Simulation summary

According to r2SCAN, an H atom (of a hydroxyl; nearest O at 0.986 and 1.73 Å; its O has Ga at 2.01 Å (which has 5 O), In at 2.18 Å (4 O)) at interstitial H (charge -1; as a hydroxyl; nearest metals Zn at 2.3 Å, Ga at 2.3 Å, In at 2.6 Å, Ga at 2.7 Å and Ga at 3.2 Å) in amorphous InGaZnO4 (remark: such values missed their lab check, which had only other elements; a learned potential made the glass; it may ionize in a larger cell; metals trap two of the electrons, and in HSE06 such forms are almost never as stable as charge +1; includes a lasting rearrangement of the glass) has a quadrupole coupling C_Q of ²H of 0.226 MHz and a field-gradient asymmetry η of 0.07.